r2SCAN+rVV10 run on HfTlSe2 (space group P-3m1, trigonal), (10-13) face finished: workfunction = 3.7 eV
r2SCAN+rVV10 run on Sn2Pb2Rb (space group I4/mmm, tetragonal), (105) face finished: workfunction = 3.5 eV
r2SCAN+rVV10 run on Rh3Bi2S2 (space group C2/m), (001) surface finished: workfunction = 4.6 eV
r2SCAN+rVV10 run on W2Ta (space group Fmmm, orthorhombic), (113) face finished: workfunction = 4.9 eV
r2SCAN run on A15 Ta3Sb, (100) face finished: workfunction = 3.9 eV
r2SCAN run on AlFe2Nd (space group Pmma, orthorhombic), (001) face finished: workfunction = 3.2 eV
r2SCAN run on ReV3 (space group Fm-3m, cubic), (110) face finished: workfunction = 4.8 eV
r2SCAN run on Sr2ZnAl7 (space group P-4m2), (110) surface finished: workfunction = 3.7 eV
r2SCAN run on Pd2LuSi (space group Pnma, orthorhombic), (101) face finished: workfunction = 3.4 eV
r2SCAN run on ZnCo2Gd2 (space group Immm, orthorhombic), (112) face finished: workfunction = 3.2 eV
r2SCAN run on Be2IrTi (space group Fm-3m, cubic), (111) face finished: workfunction = 3.6 eV
r2SCAN run on Pd8Fe3 (space group C2/m, monoclinic), (31-2) face finished: workfunction = 4.8 eV
r2SCAN run on CrB-type niobium monoboride, (001) face finished: workfunction = 3.4 eV; vs experiment: NbB (Cmcm): work function 3.61 eV (298 K)
r2SCAN run on GaCaP (space group Cmcm, orthorhombic), (010) face finished: workfunction = 2.0 eV
r2SCAN+rVV10 run on In4NiCa (space group Cmcm, orthorhombic), (150) face, NM calculation finished: workfunction = 3.9 eV
r2SCAN+rVV10 run on ZnEr2Ge4 (space group Amm2, orthorhombic), (100) face finished: workfunction = 4.3 eV
r2SCAN run on GdCo4B4 (space group P42/nmc), (001) surface finished: workfunction = 3.2 eV
r2SCAN run on ScPtSi (space group Pnma), (100) surface finished: workfunction = 2.8 eV
r2SCAN run on W2NbB4 (space group Immm, orthorhombic), (112) face finished: workfunction = 4.6 eV
r2SCAN run on Ga2Au3Cs (space group Pnma, orthorhombic), (100) face finished: workfunction = 2.8 eV
r2SCAN run on ScHf3 (space group P63/mmc), (21-31) surface finished: workfunction = 3.4 eV
r2SCAN run on BiSnK2 (space group Pbcm, orthorhombic), (010) face finished: workfunction = 1.6 eV
r2SCAN run on VTaB3 (space group Cmcm, orthorhombic), (010) face finished: workfunction = 4.5 eV
r2SCAN+rVV10 run on hexagonal Laves phase Be2Mo, (11-20) face finished: workfunction = 4.9 eV
r2SCAN run on Cu3Pd4 (space group C2/m, monoclinic), (11-1) face finished: workfunction = 4.8 eV
r2SCAN run on Cu5SrP3 (space group Cmcm, orthorhombic), (010) face finished: workfunction = 4.3 eV
r2SCAN run on NbRhSb (space group Pnma), (101) surface finished: workfunction = 4.2 eV
r2SCAN run on CaPdIn4 (space group Cmcm), (112) surface finished: workfunction = 3.9 eV
r2SCAN run on NdPtGe (space group I41md), (110) surface finished: workfunction = 3.8 eV
r2SCAN run on Ir2CaSi2 (space group I4/mmm, tetragonal), (105) face finished: workfunction = 3.5 eV
r2SCAN run on Ga3Mn2 (space group P4/m, tetragonal), (121) face finished: workfunction = 4.4 eV
PBEsol run on Na2PdP (space group Cmcm), (110) surface finished: workfunction = 2.7 eV